DFT results

r2SCAN meta-GGA gives Cu2SnSe2S (Cmc2_1) (for T = 300 K) a lattice contribution to the thermal conductivity parallel to a of 5.2 W m-1 K-1, a LTC along the b-axis of 5.5 W m-1 K-1 and a κ_ph ∥ c of 6.0 W m-1 K-1.
r2SCAN meta-GGA predicts that MoIr3 (P6_3/mmc) (for T = 600 K) (remark: metallic, and in good metals electrons carry most of the heat; by r2SCAN, their part is 50 W/(m K) at 300 K; the lattice part leaves out scattering by electrons, so may be too high) has a lattice contribution to the thermal conductivity parallel to a of 6.3 W m-1 K-1, a LTC along the b-axis of 6.3 W m-1 K-1 and a κ_ph ∥ c of 8.8 W m-1 K-1.